| compound | symmetry | method | remark | result |
|---|---|---|---|---|
| Ca2PdCu | P21/m | r2SCAN | - | interband ε2 (3 eV) 6.5; interband ε2 (5 eV) 4.0 |
| Ni12ZnB5 | Immm | r2SCAN | metallic, and in good metals electrons carry most of the heat | bulk over shear modulus 2.29; longitudinal sound speed 6.69 km/s; transverse sound speed 3.51 km/s; mean sound speed 3.93 km/s; Debye temperature 560 K; minimum lattice thermal conductivity 1.7 W/(m K) |
| TlLa4Cl5 | C2/m | HSE06 | - | calculated band gap 0.00 eV |
| CeAl | Cmcm | r2SCAN | - | states at the Fermi level per eV per atom of its element (Ce 5d) 0.55; states at the Fermi level per eV per atom of its element (Ce 4f) 0.87; states at the Fermi level per eV per atom of its element (Al 3p) 0.21 |
| Pt5SnP | P4/mmm | r2SCAN | - | shear modulus 41.5 GPa; Young's modulus 117 GPa; Poisson ratio 0.41; density 16.8 g/cm³; hydrostatic bulk modulus 219 GPa; universal anisotropy index 4.2 |
| Ba8Rh3Au2 | C2/m | r2SCAN | - | volume 40.6 Å³/atom |
| Na2TlBiBr6 | R3 | r2SCAN shifted to the HSE06 gap with spin–orbit coupling | - | refractive index at long wavelengths 2.08; electronic permittivity 4.34; refractive index at 589 nm 2.25; birefringence at long wavelengths 0.008; birefringence at 589 nm 0.010; onset of direct absorption at 1 per μm 2.59 eV |
| ZrPd2Zn | Pmmn | r2SCAN | metallic, and in good metals electrons carry most of the heat | bulk over shear modulus 3.67; longitudinal sound speed 4.75 km/s; transverse sound speed 2.13 km/s; mean sound speed 2.40 km/s; Debye temperature 283 K; minimum lattice thermal conductivity 0.79 W/(m K) |
| Fe3Zn13 | Amm2 | r2SCAN | - | states at the Fermi level per eV per atom of its element (Fe 3d) 0.84; states at the Fermi level per eV per atom of its element (Zn 3d) 0.008 |
| LaC2BrO6 | C2/c | r2SCAN shifted to the HSE06 gap | - | refractive index at 589 nm (along b) 1.68; refractive index at 589 nm (at 17° from a) 1.70; refractive index at 589 nm (at 52° from c) 2.12 |
| CdMnH2F8 | C2/m | r2SCAN+U+rVV10 shifted to the HSE06 gap | - | refractive index at 589 nm (along b) 1.52; refractive index at 589 nm (at 6° from a) 1.57; refractive index at 589 nm (nearly perpendicular to the ab plane) 1.63 |
| BiCu3O2(SeO3)2Cl | Pmmn | r2SCAN+U+rVV10 | - | mean Bader charge (Bi) 2.09 e; mean Bader charge (Cu) 1.23 e; mean Bader charge (Se) 2.08 e; mean Bader charge (Cl) -0.77 e; mean Bader charge (O) -1.15 e |
| La3Cu3Sb4 | I-43d | r2SCAN | - | electron density of states mass 0.43 m_e; effective density of conduction states at 300 K 7e+18 per cm³; distance to the next conduction band 0.00 eV; hole mass 0.88 m_e; hole density of states mass 3.6 m_e; effective density of valence states at 300 K 1.7e+20 per cm³ |
| V4MnSi3 | I4/mcm | r2SCAN | - | electrons per atom (filled shells, V 3d) 4.1; band centre from the Fermi level (filled shells, V 3d) -1.91 eV; electrons per atom (filled shells, Mn 3d) 5.8; band centre from the Fermi level (filled shells, Mn 3d) -2.55 eV; electrons per atom (filled shells, Si 3p) 3.1; band centre from the Fermi level (filled shells, Si 3p) -3.91 eV |
| GaGe4V20S40 | I-4 | r2SCAN | - | nearest neighbours (Ge–S) 2.26 Å; nearest neighbours (V–S) 2.27 Å; nearest neighbours (Ga–S) 2.31 Å |
| Sr3RhTi2O9 | P-3m1 | r2SCAN | - | field gradient Vzz (Ti) 0.01 ×10²¹ V/m² |